DFT results

- a-Ga-Zn-O (cation ratio Ga:Zn = 1:2), O atom (neighbours Ga at 1.86 Å (which has 3 O), Zn at 1.92 Å (4 O), Zn at 2.01 Å (5 O), Zn at 2.07 Å (4 O); 2.94 Å from the defect) at an O vacancy (charge +1; the missing O was bonded to 1 Ga and 2 Zn; nearest metals Ga at 1.9 Å, Zn at 2.2 Å, Zn at 2.3 Å, Zn at 3.3 Å and Zn at 3.4 Å): LAK on r2SCAN geometries (remark: a learned potential made the glass; this form is never the stable one in HSE06) integrated s spin density within the atom's PAW sphere 0.006 electrons, atomic p spin population (PAW sphere) 0.046 electrons
- amorphous InGaZnO4 of low density (5.53 g/cm³), O atom (neighbours Zn at 1.88 Å (which has 4 O), In at 2.07 Å (4 O), In at 2.18 Å (5 O); 3.01 Å from the defect) at an O vacancy holding one H (charge 0; as H on metal; the missing O was bonded to 4 In; nearest metals In at 2.1 Å, In at 2.2 Å, In at 2.6 Å, In at 2.7 Å and Ga at 3.6 Å): DFT (r2SCAN) (remark: a learned potential made the glass; this form is never the stable one in HSE06) integrated s spin density within the atom's PAW sphere 0.003 electrons, atomic p spin population (PAW sphere) 0.055 electrons
- amorphous In-Ga-Zn-O (In:Ga:Zn = 10:1:1), O atom (neighbours In at 2.15 Å (which has 5 O), In at 2.16 Å (6 O), In at 2.19 Å (4 O), In at 2.34 Å (6 O); 3.18 Å from the defect) at an O vacancy (charge +1; the missing O was bonded to 4 In; nearest metals In at 2.2 Å, In at 2.2 Å, In at 2.3 Å, In at 2.3 Å and In at 3.4 Å): DFT (r2SCAN) (remark: a learned potential made the glass; it may ionize in a larger cell; this form is never the stable one in HSE06) integrated s spin density within the atom's PAW sphere 0.005 electrons, atomic p spin population (PAW sphere) 0.037 electrons
- amorphous In-Ga-Zn-O (In:Ga:Zn = 1:1:2), O atom (neighbours Ga at 1.83 Å (which has 3 O), Zn at 2.01 Å (4 O), In at 2.23 Å (6 O), Zn at 2.50 Å (5 O); 2.92 Å from the defect) at an O vacancy (charge +1; the missing O was bonded to 1 Ga and 2 Zn; nearest metals Ga at 1.9 Å, Zn at 2.1 Å, Zn at 2.5 Å, Zn at 3.2 Å and Ga at 3.3 Å): LAK on r2SCAN geometries (remark: a learned potential made the glass; this form is never the stable one in HSE06) integrated s spin density within the atom's PAW sphere 0.005 electrons, atomic p spin population (PAW sphere) 0.053 electrons
- amorphous In-Ga-Zn-O (In:Ga:Zn = 4:2:3), In atom (neighbours O at 2.15, 2.17 and 2.18 Å; H at 1.96 Å; nearest metal In at 2.99 Å; 1.79 Å from the defect) with the most spin in its sphere at an O vacancy holding one H (charge 0; as H on metal; the missing O was bonded to 2 In and 1 Zn; nearest metals In at 1.8 Å, Zn at 2.0 Å, In at 2.2 Å, In at 3.5 Å and Ga at 3.5 Å): DFT (r2SCAN) (remark: a learned potential made the glass; it may ionize in a larger cell; this form is never the stable one in HSE06) integrated s spin density within the atom's PAW sphere 0.074 electrons, atomic p spin population (PAW sphere) 0.050 electrons, local d spin magnetization in the PAW sphere 0.011 electrons
- amorphous In-Zn oxide (In:Zn = 1:1), In atom (neighbours O at 2.13, 2.14, 2.19, 2.19, 2.27 and 2.37 Å; nearest metal Zn at 2.87 Å; 4.28 Å from the defect) at an O vacancy (charge +1; the missing O was bonded to 1 In and 2 Zn; nearest metals Zn at 1.8 Å, In at 2.0 Å, Zn at 2.3 Å, Zn at 3.4 Å and Zn at 3.5 Å): HSE06 on r2SCAN geometries (remark: a learned potential made the glass; this form is never the stable one in HSE06) integrated s spin density within the atom's PAW sphere -0.001 electrons, atomic p spin population (PAW sphere) -0.001 electrons, local d spin magnetization in the PAW sphere 0.000 electrons
- amorphous In-Zn oxide (In:Zn = 1:2), In atom (neighbours O at 2.05, 2.08, 2.10, 2.18 and 2.63 Å; nearest metal Zn at 2.89 Å; 2.15 Å from the defect) at an O vacancy (charge +1; the missing O was bonded to 2 In and 1 Zn; nearest metals Zn at 1.7 Å, In at 2.1 Å, In at 2.1 Å, Zn at 2.9 Å and Zn at 3.2 Å): HSE06 on r2SCAN geometries (remark: a learned potential made the glass; this form is never the stable one in HSE06) integrated s spin density within the atom's PAW sphere 0.006 electrons, atomic p spin population (PAW sphere) 0.012 electrons, local d spin magnetization in the PAW sphere 0.013 electrons
- amorphous In-Ga-Zn-O (In:Ga:Zn = 3:1:2), In atom (neighbours O at 2.04, 2.08, 2.08 and 2.14 Å; nearest metal In at 3.24 Å; 4.4 Å from the defect) at an O vacancy (charge +1; the missing O was bonded to 1 In, 1 Ga and 2 Zn; nearest metals In at 1.8 Å, Zn at 2.2 Å, Zn at 2.6 Å, Ga at 3.0 Å and Ga at 3.6 Å): HSE06 on r2SCAN geometries (remark: a learned potential made the glass; this form is never the stable one in HSE06) integrated s spin density within the atom's PAW sphere 0.003 electrons, atomic p spin population (PAW sphere) 0.001 electrons, local d spin magnetization in the PAW sphere 0.000 electrons
- amorphous In-Ga-Zn oxide (In:Ga:Zn = 1:3:6), O atom (neighbours Ga at 1.87 Å (which has 4 O), Ga at 1.90 Å (4 O), Zn at 2.05 Å (4 O), Zn at 2.19 Å (4 O); H at 2.22 Å; 2.22 Å from the defect) at interstitial H (charge 0; as H on metal; nearest metals Zn at 1.8 Å, Zn at 1.8 Å, Ga at 2.4 Å, Ga at 2.7 Å and Zn at 3.0 Å): HSE06 on r2SCAN geometries (remark: a learned potential made the glass; the structure isn't a minimum in HSE06; this form is never the stable one in HSE06) integrated s spin density within the atom's PAW sphere 0.005 electrons, atomic p spin population (PAW sphere) 0.067 electrons
- amorphous In-Ga-Zn-O (In:Ga:Zn = 1:4:1), O atom (neighbours Ga at 1.82 Å (which has 4 O), Ga at 1.85 Å (4 O), Zn at 1.90 Å (3 O); 2.76 Å from the defect) at an O vacancy holding two H (charge +1; as H2; the missing O was bonded to 1 In and 2 Ga; nearest metals Ga at 2.1 Å, In at 2.5 Å, Ga at 2.6 Å, Ga at 2.9 Å and Ga at 3.4 Å): LAK on r2SCAN geometries (remark: a learned potential made the glass; this form is never the stable one in HSE06) integrated s spin density within the atom's PAW sphere 0.003 electrons, atomic p spin population (PAW sphere) 0.046 electrons
- a-In-Ga-O (cation ratio In:Ga = 2:1), Ga atom (neighbours O at 1.82, 1.86 and 1.96 Å; nearest metal In at 2.84 Å; 2.68 Å from the defect) with the most spin in its sphere at an O vacancy holding one H (charge 0; as H on metal; the missing O was bonded to 2 In and 1 Ga; nearest metals In at 1.9 Å, In at 2.0 Å, Ga at 2.7 Å, In at 3.4 Å and In at 3.6 Å): DFT (r2SCAN) (remark: a learned potential made the glass; it may ionize in a larger cell; this form is never the stable one in HSE06) integrated s spin density within the atom's PAW sphere 0.114 electrons, atomic p spin population (PAW sphere) 0.124 electrons, local d spin magnetization in the PAW sphere 0.008 electrons
- amorphous In-Ga-Zn oxide (In:Ga:Zn = 1:3:2), H atom (neighbours Ga at 1.56 Å (which has 3 O), Zn at 1.92 Å (3 O); nearest O at 2.51 and 2.71 Å) at an O vacancy holding two H (charge +1; as two H on metals; the missing O was bonded to 1 In, 1 Ga and 2 Zn; nearest metals Ga at 1.7 Å, Zn at 1.9 Å, Zn at 2.3 Å, In at 2.8 Å and Zn at 3.5 Å): HSE06 on r2SCAN geometries (remark: a learned potential made the glass; this form is never the stable one in HSE06) integrated s spin density within the atom's PAW sphere 0.013 electrons
- amorphous In-Ga-Zn-O (In:Ga:Zn = 5:1:6), Ga atom (neighbours O at 1.82, 1.84 and 1.95 Å; nearest metal Zn at 2.69 Å; 2.47 Å from the defect) with the most spin in its sphere at an O vacancy holding one H (charge 0; as H on metal; the missing O was bonded to 3 In and 1 Ga; nearest metals In at 2.2 Å, Ga at 2.5 Å, In at 2.7 Å, In at 2.9 Å and Zn at 3.4 Å): LAK on r2SCAN geometries (remark: a learned potential made the glass; it may ionize in a larger cell; this form is never the stable one in HSE06) integrated s spin density within the atom's PAW sphere 0.066 electrons, atomic p spin population (PAW sphere) 0.077 electrons, local d spin magnetization in the PAW sphere 0.017 electrons
- amorphous In-Ga oxide (In:Ga = 1:1), In atom (neighbours O at 2.05, 2.09, 2.12 and 2.17 Å; nearest metal Ga at 3.00 Å; 2.14 Å from the defect) with the most spin in its sphere at an O vacancy (charge +1; the missing O was bonded to 3 In and 1 Ga; nearest metals Ga at 2.1 Å, In at 2.1 Å, In at 2.3 Å, In at 2.5 Å and Ga at 3.3 Å): LAK on r2SCAN geometries (remark: a learned potential made the glass; this form is never the stable one in HSE06) integrated s spin density within the atom's PAW sphere 0.077 electrons, atomic p spin population (PAW sphere) 0.077 electrons, local d spin magnetization in the PAW sphere 0.006 electrons
- a-Ga-Zn-O (cation ratio Ga:Zn = 1:1), O atom (neighbours Ga at 1.84 Å (which has 4 O), Zn at 1.86 Å (3 O), Zn at 1.87 Å (4 O); 2.8 Å from the defect) at interstitial H (charge 0; as H on metal; nearest metals Zn at 1.8 Å, Zn at 1.9 Å, Zn at 3.0 Å, Ga at 3.2 Å and Zn at 3.3 Å): LAK on r2SCAN geometries (remark: a learned potential made the glass; the structure isn't a minimum in HSE06; this form is never the stable one in HSE06) integrated s spin density within the atom's PAW sphere 0.002 electrons, atomic p spin population (PAW sphere) 0.089 electrons
- a-In-Ga-O (cation ratio In:Ga = 1:5), H atom (neighbours Ga at 1.57 Å (which has 3 O), Ga at 1.76 Å (4 O); nearest O at 2.29 and 2.52 Å) at an O vacancy holding one H (charge 0; as H on metal; the missing O was bonded to 3 Ga; nearest metals Ga at 1.7 Å, Ga at 1.8 Å, Ga at 2.2 Å, Ga at 3.4 Å and Ga at 3.5 Å): DFT (r2SCAN) (remark: a learned potential made the glass; it may ionize in a larger cell; this form is never the stable one in HSE06) integrated s spin density within the atom's PAW sphere 0.004 electrons
- a-In-Zn-O (cation ratio In:Zn = 2:1), In atom (neighbours O at 2.13, 2.17, 2.18 and 2.18 Å; nearest metal Zn at 3.11 Å; 2.03 Å from the defect) with the most spin in its sphere at an O vacancy holding one H (charge 0; as H on metal; the missing O was bonded to 2 In and 1 Zn; nearest metals In at 2.0 Å, In at 2.0 Å, Zn at 3.0 Å, Zn at 3.3 Å and In at 3.7 Å): HSE06 on r2SCAN geometries (remark: a learned potential made the glass; it may ionize in a larger cell; this form is never the stable one in HSE06) integrated s spin density within the atom's PAW sphere 0.165 electrons, atomic p spin population (PAW sphere) 0.088 electrons, local d spin magnetization in the PAW sphere 0.005 electrons
- amorphous In-Ga-Zn oxide (In:Ga:Zn = 1:1:4), Ga atom (neighbours O at 1.92, 1.94, 1.94 and 2.03 Å; nearest metal Zn at 2.80 Å; 1.77 Å from the defect) with the most spin in its sphere at an O vacancy (charge +1; the missing O was bonded to 1 In, 1 Ga and 2 Zn; nearest metals Ga at 1.8 Å, Zn at 2.2 Å, In at 2.5 Å, Zn at 2.6 Å and Zn at 3.2 Å): HSE06 on r2SCAN geometries (remark: a learned potential made the glass; this form is never the stable one in HSE06) integrated s spin density within the atom's PAW sphere 0.089 electrons, atomic p spin population (PAW sphere) 0.078 electrons, local d spin magnetization in the PAW sphere 0.015 electrons
- amorphous In-Ga-Zn-O (In:Ga:Zn = 2:3:1), O atom (neighbours Ga at 1.87 Å (which has 4 O), In at 2.10 Å (4 O), In at 2.25 Å (6 O); 3.1 Å from the defect) at an O vacancy holding one H (charge 0; as H on metal; the missing O was bonded to 2 In, 1 Ga and 1 Zn; nearest metals In at 1.9 Å, In at 2.0 Å, In at 2.6 Å, In at 2.8 Å and Ga at 3.4 Å): DFT (r2SCAN) (remark: a learned potential made the glass; this form is never the stable one in HSE06) integrated s spin density within the atom's PAW sphere 0.008 electrons, atomic p spin population (PAW sphere) 0.084 electrons
- amorphous In-Ga-Zn-O (In:Ga:Zn = 1:2:1), O atom (neighbours Ga at 1.86 Å (which has 4 O), Zn at 1.89 Å (5 O), Ga at 1.92 Å (3 O), Zn at 2.41 Å (5 O); 2.72 Å from the defect) at an O vacancy (charge +1; the missing O was bonded to 2 Ga and 1 Zn; nearest metals Ga at 1.6 Å, Zn at 2.6 Å, Ga at 2.7 Å, Ga at 2.9 Å and Ga at 3.1 Å): DFT (r2SCAN) (remark: a learned potential made the glass; this form is never the stable one in HSE06) integrated s spin density within the atom's PAW sphere 0.008 electrons, atomic p spin population (PAW sphere) 0.053 electrons
- amorphous In-Ga-Zn-O (In:Ga:Zn = 2:1:3), In atom (neighbours O at 2.15, 2.17, 2.20 and 2.23 Å; nearest metal Zn at 3.13 Å; 2.0 Å from the defect) with the most spin in its sphere at an O vacancy holding one H (charge 0; as H on metal; the missing O was bonded to 2 In and 2 Zn; nearest metals Zn at 1.9 Å, In at 2.0 Å, Zn at 2.0 Å, In at 2.5 Å and In at 3.5 Å): LAK on r2SCAN geometries (remark: a learned potential made the glass; it may ionize in a larger cell; this form is never the stable one in HSE06) integrated s spin density within the atom's PAW sphere 0.173 electrons, atomic p spin population (PAW sphere) 0.071 electrons, local d spin magnetization in the PAW sphere 0.000 electrons
- a-Ga-Zn-O (cation ratio Ga:Zn = 1:5), Ga atom (neighbours O at 1.83, 1.85 and 1.87 Å; nearest metal Zn at 2.68 Å; 1.53 Å from the defect) with the most spin in its sphere at an O vacancy (charge +1; the missing O was bonded to 1 Ga and 3 Zn; nearest metals Ga at 1.5 Å, Zn at 1.9 Å, Zn at 2.2 Å, Zn at 2.3 Å and Zn at 3.4 Å): LAK on r2SCAN geometries (remark: a learned potential made the glass; this form is never the stable one in HSE06) integrated s spin density within the atom's PAW sphere 0.058 electrons, atomic p spin population (PAW sphere) 0.098 electrons, local d spin magnetization in the PAW sphere 0.011 electrons
- amorphous In-Ga-Zn-O (In:Ga:Zn = 3:1:1), In atom (neighbours O at 2.10, 2.18, 2.18, 2.22, 2.25 and 2.34 Å; nearest metal Zn at 2.98 Å; 3.66 Å from the defect) at interstitial H (charge 0; as H on metal; nearest metals Zn at 1.7 Å, In at 1.9 Å, In at 3.4 Å, In at 3.5 Å and Zn at 3.6 Å): LAK on r2SCAN geometries (remark: a learned potential made the glass; the structure isn't a minimum in HSE06; this form is never the stable one in HSE06) integrated s spin density within the atom's PAW sphere -0.002 electrons, atomic p spin population (PAW sphere) -0.002 electrons, local d spin magnetization in the PAW sphere 0.001 electrons
- a-In-Zn-O (cation ratio In:Zn = 1:3), In atom (neighbours O at 2.13, 2.17, 2.18, 2.19 and 2.24 Å; nearest metal Zn at 3.06 Å; 4.44 Å from the defect) at an O vacancy (charge +1; the missing O was bonded to 1 In and 3 Zn; nearest metals In at 1.9 Å, Zn at 2.0 Å, Zn at 2.1 Å, Zn at 2.3 Å and Zn at 3.4 Å): DFT (r2SCAN) (remark: a learned potential made the glass; it may ionize in a larger cell; this form is never the stable one in HSE06) integrated s spin density within the atom's PAW sphere 0.003 electrons, atomic p spin population (PAW sphere) 0.001 electrons, local d spin magnetization in the PAW sphere 0.000 electrons